{"formula": "NbSn(001)", "sg": "Cmcm", "case": "11.1 Å film", "xc": "PBEsol", "specific surface energy [J m-2]": 2.10}
{"formula": "CaSc4Pd5", "case": "thin (110)-oriented layer, about 9 Å thick (on the ordered crystal's own axes), with La for the outermost Ca", "xc": "mBEEF", "WF [eV]": 3.35}
{"formula": "Al6C3N2", "sg": "R-3m", "case": "platinum substitutional on aluminum (next to 1 C and 3 N), 1 in 24", "xc": "PBEsol", "remark": "doubtful: the moment doesn't fit the electron count, so bands are partly filled on this k-mesh", "total magnetic moment per cell [Bohr magnetons]": 0.875, "maximum local spin moment [Bohr magnetons]": 0.232}
{"formula": "ScHfTaO6", "sg": "P42nm", "case": "neutral Ta vacancy, 36-atom cell", "xc": "HSE06", "calculated widest DOS gap near the Fermi level E_F [eV]": 2.357, "calculated occupied-unoccupied gap [eV]": 1.690, "total magnetic moment per cell [Bohr magnetons]": 5, "maximum local spin moment [Bohr magnetons]": 1.175}
{"formula": "Nb2Mn3Pt", "sg": "P63/mmc", "case": "nickel substitutional on platinum, 1 in 6", "xc": "r2SCAN", "length of lattice vector a [angstrom]": 4.771, "c lattice constant [angstrom]": 8.267, "mean dopant-site bond length (CN = 12) [angstrom]": 2.630, "ΔV_atom/V_atom [%]": -0.990}
{"formula": "AuAlSeS", "sg": "Cm", "xc": "r2SCAN", "elastic-constant Debye temperature T_D [K]": 246.9}
{"formula": "BaMg6Ga4", "sg": "P-6m2", "case": "neutral Mg vacancy (12-fold site), 33-atom cell", "xc": "HSE06", "DOS within ~0.4 eV of E_F [states/eV per atom]": 0.276}
{"formula": "Pd4AuSn(110)", "sg": "C2/m", "case": "3.6 Å film", "xc": "r2SCAN+D3(BJ)+SOC", "specific surface energy [J m-2]": 1.89}
{"formula": "Cu2HgGeSSe3(010)", "sg": "Cm", "case": "16.1 Å film", "xc": "HSE06", "calculated band-gap energy [eV]": 1.15}
{"formula": "Zr3ScCo8Al4", "sg": "Pm-3m", "xc": "r2SCAN", "DOS within ~0.4 eV of E_F [states/eV per atom]": 0.429, "spin polarization near the Fermi level [%]": 26.28, "polycrystalline shear modulus in the Voigt-Reuss-Hill approximation [GPa]": 80.46, "Hill-averaged Young's modulus [GPa]": 204.6, "stiffness matrix element C11 [GPa]": 250.2, "stiffness matrix element C12 [GPa]": 98.80}
{"formula": "monoclinic CoGeO3(001)", "case": "7.4 Å film", "xc": "r2SCAN", "maximum local spin moment [Bohr magnetons]": 2.628}
{"formula": "V4AlSe8(001)", "sg": "F-43m", "case": "10.1 Å film", "xc": "PBEsol+DMFT", "calculated band-gap energy [eV]": 0.00}
{"formula": "Ti2Mo5(0001)", "sg": "R-3m", "case": "6.4 Å film", "xc": "HSE06", "DOS within ~0.2 eV of E_F [states/eV per atom]": 1.277}
{"formula": "CoPt6Sn", "sg": "P4/mmm", "case": "neutral cobalt antisite on the tin site, 32-atom cell, from the pure elements", "xc": "r2SCAN+rVV10", "remark": "doubtful: it includes the strain energy of another functional's geometry", "ΔE_f [eV]": 1.39}
{"formula": "BaAuSn", "sg": "Imm2", "case": "neutral gold vacancy, 24-atom cell, from the pure elements", "xc": "r2SCAN+D3(BJ)", "remark": "doubtful: it includes the strain energy of another functional's geometry", "ΔE_f [eV]": 1.36}
{"formula": "Mg4Zn3", "sg": "P63/m", "case": "(0001) surface, 9.2 Å film", "xc": "r2SCAN+D3(BJ)-ATM", "WF [eV]": 3.89}
{"formula": "AlPS4", "sg": "C2/m", "xc": "rVV10", "conduction-band effective mass [m_0]": 0.62}
{"formula": "Cd2Zn3STe4", "sg": "Cm", "case": "neutral S vacancy, 40-atom cell, from the pure elements", "xc": "AM05", "remark": "doubtful: it includes the strain energy of another functional's geometry", "ΔE_f [eV]": 1.99}
{"formula": "HfCuGeSi", "sg": "P4/nmm", "xc": "PBEsol", "remark": "without LO-TO splitting", "maximum zone-center phonon frequency (no LO-TO splitting) [cm-1]": 353}
{"formula": "Co4Ni2Pt3Cu", "sg": "Cm", "xc": "r2SCAN", "net spin moment [μ_B/atom]": 1.05}
{"formula": "FePd2Au(110)", "sg": "P4/mmm", "case": "7.8 Å film", "xc": "HSE06", "DOS within ~0.2 eV of E_F [states/eV per atom]": 0.301, "spin polarization near the Fermi level [%]": -25.47}
{"formula": "CrIrGa2(110)", "sg": "Fm-3m", "case": "10.7 Å film", "xc": "HSE06", "net spin moment [μ_B/atom]": 0.90}
{"formula": "Ti2Cr2CN3", "sg": "R-3m", "xc": "PBEsol", "transverse wave speed c_T in a polycrystalline solid [km s⁻¹]": 5.243, "elastic-constant Debye temperature T_D [K]": 839.5}
{"formula": "LaPS", "sg": "Pnma", "case": "antimony substitutional on phosphorus, 1 in 8", "xc": "r2SCAN", "length of lattice vector a [angstrom]": 5.755, "unit-cell parameter b [angstrom]": 5.674, "c lattice constant [angstrom]": 17.50, "mean dopant-site bond length (CN = 2) [angstrom]": 2.561, "ΔV_atom/V_atom [%]": 1.885}
{"formula": "Rh3Ni4", "case": "thin (001)-oriented layer, about 12 Å thick ({100} on the underlying cubic axes), with Co for the outermost Rh", "xc": "HISS", "calculated band-gap energy [eV]": 0.00}
{"formula": "In3Ga2AlP4Sb2", "sg": "Cm", "xc": "r2SCAN", "mean atomic volume [Å3/atom]": 25.9}
{"formula": "CaRuB", "sg": "P4/nmm", "case": "neutral interstitial ruthenium, 24-atom cell, from the pure elements", "xc": "r2SCAN", "ΔE_f [eV]": 1.13}
{"formula": "ordered Cs1.5Rb1.5Bi", "case": "thin (11-20)-oriented layer, about 10 Å thick, with Na for the outermost Cs", "xc": "optB88-vdW", "calculated band-gap energy [eV]": 0.00}
{"formula": "NiSiO3(001)", "sg": "C2/c", "case": "4.9 Å film", "xc": "PBEsol", "net spin moment [μ_B/atom]": 0.40}
{"formula": "WAl5", "sg": "P6322", "case": "lutetium substitutional on tungsten, 1 in 8", "xc": "PBEsol", "DOS within ~0.4 eV of E_F [states/eV per atom]": 0.261}
{"formula": "delafossite YbAgO2", "case": "neutral interstitial oxygen, 28-atom cell", "xc": "rMS-RPBEl", "DOS within ~0.4 eV of E_F [states/eV per atom]": 0.191}
{"formula": "MgLa2GeO6", "sg": "R-3", "xc": "PBEsol", "calculated widest DOS gap near the Fermi level E_F [eV]": 4.439, "calculated occupied-unoccupied gap [eV]": 4.439}